Q: What does DFT (PBE) give for an isolated sheet of ClCrO?
A: The average two-dimensional elastic modulus E2D is 127.9 N/m and the largest local magnetic moment (spin contribution) is 2.419 μB.